Calculated properties

| formula | symmetry | system | method | remark | result |
|---|---|---|---|---|---|
| an O vacancy near the interface of amorphous SiO2 on amorphous InGaZnO4 | - | 6.3 Å into the amorphous InGaZnO4 from interface 2, total charge +2, reaction: H in the O vacancy + H on a nearby anion → the vacancy + H2 | r²SCAN + transition-state theory with a kT/h prefactor | one path at one site in one model; the reactants have a lower arrangement; not checked against measurements | log10 of the ZPE-corrected forward rate constant in s⁻¹ at 125 °C 5.9; log10 of the ZPE-corrected forward rate constant in s⁻¹ at 400 °C 9.0 |
| amorphous In-Zn-O with In:Zn = 1:3 | - | O atom (bonded to 1 In and 3 Zn; 2.84 Å from the defect) at interstitial H (charge -1; as H on metal; nearest metals Zn at 1.6 Å, Zn at 1.8 Å, In at 2.2 Å, Zn at 2.6 Å and Zn at 3.4 Å) | HSE06 on r²SCAN geometries | such values missed their lab check; a learned potential made the glass; usually not the lowest form at this charge; includes a lasting rearrangement of the glass | ¹⁷O C_Q -3.93 MHz |
| (110) slab in vacuum with 10 cation layers cleaved from bulk rock-salt MgO (space group Fm-3m) | - | double-sided adsorption, 7 H₂O per side per (2×2) cell of 50 Å² | r²SCAN+rVV10 | not checked against measurements | d_1,2 (cation layers numbered from the surface, mean of both surfaces) 1.535 Å; d_2,3 (cation layers numbered from the surface, mean of both surfaces) 1.460 Å; d_3,4 (cation layers numbered from the surface, mean of both surfaces) 1.488 Å; d_4,5 (cation layers numbered from the surface, mean of both surfaces) 1.478 Å; d_5,6 (cation layers numbered from the surface, mean of both surfaces) 1.482 Å |
| monoclinic HfO2 | P21/c | Tc on Hf's site, in its lowest form at each charge | DD-r²SCAN | not checked against measurements | relaxation volume at charge +1, Fermi level at the top of the valence band -6.5 Å3; ΔV_rel (q = +1, EF = EC) -5.3 Å3 |
| low-density a-InGaZnO₄ model with ρ = 5.53 g·cm⁻³ | - | O atom (bonded to 2 Ga and 1 Zn at 1.84 to 1.98 Å), melt-quench model no. 4, without defects | r²SCAN | such values missed their lab check; a learned potential made the glass | ¹⁷O C_Q 4.92 MHz; η (EFG) 0.87 |
| a-Ta₂O₅ functionalized with OH at 4.7 groups/nm² | - | Ti atom (in C6H18N3Ti; bonded to 3 N, and to 3 O of the surface) of the adsorbed product of the step O-H* + Ti(NMe2)4 → O-Ti(NMe2)3* + HNMe2, adsorbed at an areal density of 0.79/nm² | PBEsol ΔSCF on r²SCAN+rVV10 geometries | not checked against measurements; one small patch, and a learned potential made the glass; the surface is metastable, as it has a lower form; the product may have lower forms; less sure for a transition metal in a compound | core-level Ti 2p3/2 binding-energy shift (relative to Ti bonded to 4 N in gaseous Ti(NMe2)4) 0.43 eV |
| gas-phase reaction WF6 + cyclo[NHSiH2NHSiH2] → W(NHSiH2NHSiH2F)F5 | - | second reactant: a molecular model of a silazane ring of two Si; surface modeled: silicon nitride | transition-state theory with Eckart tunneling on PBE0-D3(BJ)//ωB97X-D3(BJ) | not checked against measurements; a structure keeps a stray imaginary mode; overstated, as the saddle lies below the reactants | log10 of the high-pressure-limit rate constant (cm³ molecule⁻¹ s⁻¹) at 100 °C -16.0; log10 of the high-pressure-limit rate constant (cm³ molecule⁻¹ s⁻¹) at 200 °C -15.8; log10 of the high-pressure-limit rate constant (cm³ molecule⁻¹ s⁻¹) at 300 °C -15.7; log10 of the high-pressure-limit rate constant (cm³ molecule⁻¹ s⁻¹) at 400 °C -15.6 |
| amorphous In-Ga-Zn oxide (In:Ga:Zn = 3:2:1) | - | O atom (bonded to 2 In, 1 Ga and 1 Zn; 3.29 Å from the defect) at an O vacancy (charge 0; the missing O was bonded to 2 In and 2 Ga; nearest metals In at 1.9 Å, Ga at 2.2 Å, In at 2.3 Å, Ga at 2.4 Å and In at 2.9 Å) | r²SCAN | not checked against measurements; a learned potential made the glass; with the core hole its sign may differ | ΔEB(O 1s, initial state) with respect to the pristine-film O average 0.35 eV; initial-state contribution to the O 1s binding energy shift, referenced to the same atom with no defect present -0.04 eV |
| gas-phase reaction Ca(OEt)2 → CaH(OEt) + MeCHO | - | - | transition-state theory on r²SCAN-D4//PBE0-D3(BJ) | not checked against measurements; the saddle lies below the separated products | lg(k∞/s⁻¹) at T = 200 °C -6.6; lg(k∞/s⁻¹) at T = 300 °C -2.1; lg(k∞/s⁻¹) at T = 400 °C 1.0 |
| Ru interstitial in a-La₂Si₂O₇ | - | charge q = +2, average of all cells | HSE06 on r²SCAN geometries | not checked against measurements; a learned potential made the glass | overall barrier to travel 10 Å from the most stable position 2.84 eV |
| gaseous B(NH2)3 | - | name: triaminoborane | B2GP-PLYP-D3(BJ)//ωB97X-D3(BJ) | not checked against measurements | adiabatic IE 8.95 eV |
| gaseous Ru(allyl)Cl(CO)3 | - | name: (allyl)tricarbonylchlororuthenium | ωB97M-V//ωB97X-D3(BJ) | - | excess-electron orbital RMS radius, rearranged anion 2.0 Å |
| As-substituted 2H-MoS₂ (P63/mmc, 1% of S replaced, N_As = 3.7×10²⁰ cm⁻³) | - | neutral dopants periodically arranged in the layered bulk, cell fixed to the undoped r2SCAN+rVV10 one, spin-orbit interaction omitted | TASK on r²SCAN+rVV10 geometries | not checked against measurements | depth of EF below the valence-band edge for rigid undoped-host bands with the same hole count 0.252 eV; D(EF) for rigid bands of the pure host at matched hole density 2.2e+21 per eV per cm³ |
| dissociation of HCOOH into HOCH and O in the gas phase | - | parent molecule: formic acid | ωB97M-V//ωB97X-D3(BJ) | not checked against measurements | bond strength (BDE, 0 K) 7.51 eV |
| gas-phase reaction SnCl2(OMe2) → SnCl2 + Me2O | - | - | a collision-limit estimate on CCSD(T)//PBE0-D3(BJ) | not checked against measurements | upper-limit estimate of log10(k∞ / s⁻¹) at T = 200 °C 9.6; upper-limit estimate of log10(k∞ / s⁻¹) at T = 300 °C 11.0; upper-limit estimate of log10(k∞ / s⁻¹) at T = 400 °C 11.9 |
| cyclo[CH(SiH)CHCHCHCH] adsorbed on the Si-terminated (112) surface of tetragonal MoSi₂ | - | - | r²SCAN+rVV10//rev-vdW-DF2 | the same calculation in rev-vdW-DF2 missed its lab check; the surface itself rearranges | ΔE_form with SiH₄, CH₄ and H₂ gases as the energy reference 5.16 eV |
| wurtzite AlN | P63mc | B on Al's site next to interstitial N, in its lowest form at each charge | r²SCAN | not checked against measurements | V_rel (q = 0) 0.3 Å3; slope of the defect formation energy versus biaxial strain in the (001) plane (tensile positive) for charge state 0 -63 meV/%; strain derivative of the defect formation energy for uniaxial stress along [100] (tensile strain positive), charge state 0, minimum over defect orientations -71 meV/%; strain derivative of the defect formation energy for uniaxial stress along [100] (tensile strain positive), charge state 0, maximum over defect orientations 75 meV/% |
| HfZrO4 | Pc | F on O's site next to N on O's site, an ordered alloy, in its lowest form at each charge | HSE | the supercell may bias an open shell's anisotropy; not checked against measurements | algebraically smallest eigenvalue of Pij, the elastic dipole tensor, in the -1 charge state with EF at the valence-band edge (positive if the crystal expands) 0.6 eV; elastic dipole tensor, middle principal component, q = -1, EF at VBM, positive if the defect expands the lattice 7.3 eV; P1 in the -1 charge state for EF = Ev (elastic dipole principal values ordered P1 ≥ P2 ≥ P3, positive for dilatation of the crystal) 12.9 eV |
| surface step Ru(CO)(ads) → Ru(ads) + CO(ads) on RuAl(100) with Al termination | - | - | harmonic transition-state theory on RPBE//rev-vdW-DF2 | - | log10 kf(200 °C) in s⁻¹ -10.9; log10 kf(300 °C) in s⁻¹ -7.0; log10 kf(400 °C) in s⁻¹ -4.2; log10 kb (s⁻¹ per site, unit coverages) at 300 °C 4.7 |
| amorphous indium gallium zinc oxide with an atomic ratio of In:Ga:Zn = 2:1:1 | - | O atom (bonded to 1 In and 2 Ga; 3.75 Å from the defect) at an O vacancy holding two H (charge +2; as one H on metal and a hydroxyl; the missing O was bonded to 3 In; nearest metals In at 1.9 Å, In at 2.1 Å, In at 2.3 Å, In at 3.1 Å and Ga at 3.3 Å) | LAK on r²SCAN geometries | such values missed their lab check; a learned potential made the glass | ¹⁷O C_Q 5.33 MHz |
| V_O in a-In-Ga-Zn-O (In:Ga:Zn = 2:1:2) | - | 161-atom supercell, sample 1 | DD-PBE0 + transition-state theory with r²SCAN prefactors | a learned potential made the glass; not checked against measurements; corrected for the glass's own relaxation | Arrhenius activation energy of the defect diffusivity (q = +2, 100–400 °C) 1.22 eV; log10 of the Arrhenius prefactor of the diffusivity in cm²/s for charge +2 between 100 and 400 °C -2.3 |
| perovskite LaLuO3 | - | (001) film at 0% biaxial strain, space group Pnma, pseudocubic axes a ≤ b | GGA-PBEsol | the same calculation in r2SCAN+rVV10 missed its lab check; r2SCAN+rVV10 missed a lab check of how strain shifts anatase's soft mode | soft-mode frequency along the a axis 127 cm⁻¹; soft-mode frequency ωs in the b direction 85 cm⁻¹; soft-mode frequency (E ∥ c) 127 cm⁻¹; soft-mode fraction of the ionic dielectric tensor component ε_ion,aa 0.21; soft-mode fraction of the ionic dielectric tensor component ε_ion,bb 0.45; fraction of the c-axis ionic permittivity due to the soft mode 0.21 |
| solid Cu(C7H12NS2)2 (C7H12NS2 has SMILES S=C([S-])N1CCCCCC1) | - | molecular crystal, SG P21/c, 2 f.u./primitive cell | rev-vdW-DF2 | - | mean bond length ⟨d(Cu–S)⟩ 2.316 Å; shortest intermolecular hydrogen–hydrogen contact distance 2.12 Å; minimum intermolecular S–H distance 2.84 Å; shortest intermolecular sulfur–sulfur contact distance 3.59 Å; minimum intermolecular Cu–C distance 3.57 Å |
| conversion of surface-bound cyclo[CCHCHCHCHCH] to cyclo[CCCHCHCHCH] by O adatoms, with OH* as co-product, on Ir(111) | - | - | r²SCAN+rVV10//rev-vdW-DF2 | the same calculation in rev-vdW-DF2 missed its lab check | E_act vs. separately adsorbed reactants 1.65 eV |
| w-CoO(0001) with a bridging OH density of 5.7 × 10¹⁴ cm⁻² (Co native oxide model) | - | reaction O-H* + HfCp(OMe)3 → O-Hf(OMe)3* + CpH (HfCp(OMe)3 = (cyclopentadienyl)trimethoxohafnium), supercell area of 1.40 nm² | r²SCAN+rVV10 | not checked against measurements; other bonds change too | ΔEr for forming the adsorbed products from the non-interacting reactants -2.14 eV; reaction energy to the fully separated products, referenced to the separated reactants -1.65 eV; by-product desorption energy 0.49 eV |
| amorphous indium gallium zinc oxide with an atomic ratio of In:Ga:Zn = 3:1:2 | - | O atom (bonded to 1 In and 2 Ga; 3.95 Å from the defect) at interstitial H (charge -1; as a hydroxyl; nearest metals Zn at 2.5 Å, Ga at 2.6 Å, Zn at 2.6 Å, Zn at 2.6 Å and In at 2.7 Å) | HSE06 on r²SCAN geometries | such values missed their lab check; a learned potential made the glass; it may ionize in a larger cell; metals trap two of the electrons, and in HSE06 such forms are almost never as stable as charge +1; includes a lasting rearrangement of the glass | ¹⁷O C_Q 6.42 MHz |
| substrate-free GeO₂ film (tetragonal rutile, P42/mnm) with (110) orientation and 3 layers of cations | - | before adsorption | r²SCAN on r²SCAN+rVV10 geometries | not checked against measurements | surface formation energy (mean of both faces) 1.27 J/m^2; energy with the rutile-structured bulk (P42/mnm) taken as zero 474.1 meV per cation; absolute vacuum-level difference between the two surfaces 0.00 eV |
| Ge–Ge bond scission by HF₂⁻ in water for the germanium model cluster GeH(OH)₂–GeH₃ | - | 3 additional explicit water molecules, 1 M etchant, associative mechanism | LC-ωPBE-D3(BJ)/SMD//B3LYP-D4 | this method missed its lab check; ωB97M-V's barriers for Ge and SiGe are far above those from measured etch rates | activation free energy at 25 °C (largest rise from the reactants or any earlier minimum) 142.3 kJ mol⁻¹; decadic logarithm of the Eyring–Polanyi rate per bond in s⁻¹ at 25 °C with etchant at 1 mol dm⁻³ -12.1 |
| Hf₂NiP | P2₁/m | r2SCAN cell and atomic positions, with c > a > b | r²SCAN with spin–orbit coupling | - | average carrier speed at the Fermi level 3.90 ×10⁵ m/s |
| gas-phase dissociative ionization e⁻ + W(OMe)2 → W(OMe) + OCH3⁺ (rearranged) + 2 e⁻ | - | - | CCSD(T)//ωB97X-D3(BJ) | not checked against measurements; a ground state's spin is unsure | thermodynamic threshold energy at 0 K 12.34 eV |
| hydrogen at the Σ13 (431)[1̄11] symmetric tilt boundary of body-centered cubic Mo | - | 1 solute atom per 1.01 nm² | RPBE | only its sign in r2SCAN was checked against measurements | free-surface minus interface segregation energy per solute atom (Rice-Wang, negative = embrittling), with the solute at its as-cleaved surface site -0.63 eV |
| gas-phase dissociative ionization e⁻ + Hdmap → dmap⁺ (rearranged) + H + 2 e⁻ | - | parent molecule: 1-dimethylamino-2-propanol, dmap: 1-dimethylamino-2-propoxyl radical | PBE0-D3(BJ)//ωB97X-D3(BJ) | - | thermodynamic threshold energy at 0 K 9.18 eV |